{"compound": "Ag1 Hf3", "space_group": "Pm-3m", "method": "PET-OMat-S (machine-learned potential)", "lowest optical phonon at the zone centre (negative if imaginary) [cm⁻¹]": 83.46}
{"compound": "B1 Br2 O3 Rb1 Zn2", "space_group": "R32", "method": "SevenNet-0 (machine-learned potential)", "lowest optical phonon at the zone centre (negative if imaginary) [cm⁻¹]": 31.88}
{"compound": "Ga1 In1 N5 Y3", "space_group": "R3m", "method": "LDA", "lowest optical phonon at the zone centre (negative if imaginary) [cm⁻¹]": 59.31}
{"compound": "As4 In5 P1", "space_group": "R3m", "method": "PET-OMAD-S (machine-learned potential)", "lowest optical phonon at the zone centre (negative if imaginary) [cm⁻¹]": 31.15}
{"compound": "PbHgS2", "space_group": "R-3m", "method": "PET-MAD-S 1.6 (machine-learned potential)", "lowest optical phonon at the zone centre (negative if imaginary) [cm⁻¹]": 50.77}
{"compound": "Cd1 Hg1 I4", "space_group": "P-4m2", "method": "PBE+D3(BJ)", "lowest optical phonon at the zone centre (negative if imaginary) [cm⁻¹]": 16.73, "mean electronic relative permittivity": 5.349, "long-wavelength refractive index (mean over directions)": 2.313}
{"compound": "Bi1 Sb1 Se1 Te2", "system": "two-dimensional crystal", "method": "PET-OMAD-S (machine-learned potential)", "lowest optical phonon at the zone centre (negative if imaginary) [cm⁻¹]": 38.66}
{"compound": "Ge3 Si2 Sn1", "space_group": "Imm2", "system": "[001] axis strained uniaxially by +1%", "method": "r2SCAN", "lowest optical phonon at the zone centre (negative if imaginary) [cm⁻¹]": 73.73}
{"compound": "As1 Ga6 P4 Sb1", "space_group": "Cm", "method": "GFN1-xTB (tight binding)", "lowest optical phonon at the zone centre (negative if imaginary) [cm⁻¹]": 31.75}
{"compound": "Br3 Cl1 Cs4", "space_group": "Im-3m", "method": "r2SCAN+D4", "lowest optical phonon at the zone centre (negative if imaginary) [cm⁻¹]": 23.03, "mean electronic relative permittivity": 2.846, "long-wavelength refractive index (mean over directions)": 1.687, "birefringence (extraordinary less ordinary index)": 0.000}
{"compound": "KNbO3", "space_group": "P4mm", "system": "-2.4% biaxial strain in the (001) plane", "method": "PBE", "lowest optical phonon at the zone centre (negative if imaginary) [cm⁻¹]": 132.0, "mean electronic relative permittivity": 4.422, "long-wavelength refractive index (mean over directions)": 2.103, "birefringence (extraordinary less ordinary index)": -0.397, "experiment": "unstrained KNbO3 (Amm2): electronic permittivity = 4.69, refractive index = 2.3; unstrained KNbO3 (orthorhombic, Amm2): size of the birefringence = 0.1789 (single crystal, at 532 nm)"}
{"compound": "CsCd4As3", "space_group": "P4/mmm", "method": "revPBE", "lowest optical phonon at the zone centre (negative if imaginary) [cm⁻¹]": 38.14}
{"compound": "trigonal Te", "system": "under biaxial strain of +1% in the (0001) plane", "method": "PBE", "lowest optical phonon at the zone centre (negative if imaginary) [cm⁻¹]": 82.09}
{"compound": "O2 Sn1 Zn1", "space_group": "P4mm", "method": "PBE+D3", "lowest optical phonon at the zone centre (negative if imaginary) [cm⁻¹]": 154.5}
{"compound": "Cd1 Mg2 O4 Zn1", "space_group": "P4/mmm", "system": "under biaxial strain of -3% in the (001) plane", "method": "LDA", "lowest optical phonon at the zone centre (negative if imaginary) [cm⁻¹]": -60.63}
{"compound": "In1 N2 Sc1", "space_group": "P3m1", "method": "MACE-MPA-0 (machine-learned potential)", "lowest optical phonon at the zone centre (negative if imaginary) [cm⁻¹]": 113.2}
{"compound": "O6 Pb1 Sn2 Sr1", "space_group": "Fm-3m", "method": "MACE-MPA-0 (machine-learned potential)", "lowest optical phonon at the zone centre (negative if imaginary) [cm⁻¹]": -177.5}
{"compound": "Ag1 Lu1 O2", "space_group": "R-3m", "method": "PET-MAD-S 1.6+D3(BJ) (machine-learned potential)", "lowest optical phonon at the zone centre (negative if imaginary) [cm⁻¹]": 30.67}
{"compound": "Ge2 S3 Se1", "space_group": "P3m1", "method": "SevenNet-l3i5+D3(BJ) (machine-learned potential)", "lowest optical phonon at the zone centre (negative if imaginary) [cm⁻¹]": 24.22}
{"compound": "C1 Si3", "space_group": "P3m1", "method": "CHGNet 0.3.0 (machine-learned potential)", "lowest optical phonon at the zone centre (negative if imaginary) [cm⁻¹]": 137.6}
{"compound": "HgS", "space_group": "P3221", "method": "PET-OMat-S (machine-learned potential)", "lowest optical phonon at the zone centre (negative if imaginary) [cm⁻¹]": 35.43}
{"compound": "Sn3Ge2Si", "space_group": "Cm", "method": "PET-MAD-S 1.6 (machine-learned potential)", "lowest optical phonon at the zone centre (negative if imaginary) [cm⁻¹]": 52.96}
{"compound": "Se1 Sn3 Te2", "space_group": "P-3m1", "system": "-2.25% equibiaxial strain in (0001), other strain components zero", "method": "PBEsol", "lowest optical phonon at the zone centre (negative if imaginary) [cm⁻¹]": 55.82}
{"compound": "Mn2CoFe", "space_group": "P4/mmm", "method": "PBEsol", "lowest optical phonon at the zone centre (negative if imaginary) [cm⁻¹]": 207.2}